| crystal | symmetry | theory | remark | result |
|---|---|---|---|---|
| PbRaSe2 | No. 166 | r2SCAN+SOC | - | formation energy per atom -1.37 eV/atom |
| GaAlNP | P3m1 | DFT-HSE06 | - | atomic volume 15.2 Å^3/atom |
| WV3N4 | P3m1 | DFT-r2SCAN | - | formation energy per atom -0.79 eV/atom |
| Cl4La4SSe3 | No. 6 | HISS+SOC | - | electron effective mass 0.54 m₀ |
| InPt6Ti | No. 123 | DFT-PBEsol | - | formation energy per atom -0.68 eV/atom |
| Y3AlC | Pm-3m | DFT-PBEsol | - | atomic volume 22.6 Å^3/atom |
| Al4AsPSb2 | No. 25 | DFT (LDA) | doubtful | electron effective mass 0.32 m₀ |
| CSi5Sn2 | No. 35 | PET-MAD-S 1.6 (machine-learned potential) | - | arithmetic mean of the Voigt and Reuss shear moduli 47.56 GPa; polycrystalline Young's modulus (Hill) 120.8 GPa; Poisson's ratio (Voigt–Reuss–Hill average) 0.270; Vickers hardness (empirical model) 7.181 GPa; polycrystalline P-wave velocity 6.162 km/s; S-wave velocity of the polycrystalline material 3.457 km/s |